DFT results

We ran r²SCAN on orthorhombic Co3Cu (Imm2, #44) (remark: doubtful: it includes the strain energy of another functional's geometry) and found that its ΔHf is 0.11 eV/atom.
We ran GGA-PBEsol on orthorhombic KGaOTe (Pmm2, #25) and found that its ΔHf is -1.05 eV/atom.
When orthorhombic Hf2TaWSi2 (Pmn21, #31) (periodic 2/2 multilayer) is calculated with r²SCAN, the ΔHf is -0.74 eV/atom.
We ran r2SCAN+rVV10 on orthorhombic TaSnS3Se (Pmc21, #26) and found that its ΔHf is -0.65 eV/atom.